Simulation summary

Crystal  Symmetry  System  Method  Remark  Principal ¹¹⁹Sn hyperfine value (smallest in size) [MHz]  Principal ¹¹⁹Sn hyperfine value (middle in size) [MHz]  Principal ¹¹⁹Sn hyperfine value (largest in size) [MHz]
rutile SnO2  P42/mnm  Si on Sn's site, charge +1, spin 1/2, about C2v symmetry, nucleus: Sn with 6 O at 2.06 to 2.11 Å, 4.85 Å from the atom with the most spin  HSE06 hybrid DFT  the isotropic part lacks core polarization  7.71  7.73  8.79